DFT results

1. InBNAs in P3m1: rev-vdW-DF2 E_f -0.07 eV per atom
2. Ag3Cu3Al2 in R-3m: PBE E_f -0.04 eV per atom